DFT (PBEsol) predicts that CaGd3Cd12 (space group P-6m2) has a formation energy of -0.29 eV per atom.
optB88-vdW gives Ca5Ir3S12 (space group P-62m) (+0.8% uniaxial strain along [1-100]) an electronic DOS in a window of about ±0.4 eV centered on the Fermi energy of 0.679 states/eV per atom.
DFT-LDA predicts that Pb4Hg2S5Se (space group P3m1) (remark: doubtful: it includes the strain energy of another functional's geometry) has a formation energy of -0.28 eV per atom.
r²SCAN+D3(BJ) gives LiH4PCO3 (space group P2_1/c) (-1.2% uniaxial strain along [010]) an electron band mass of 0.60 m₀.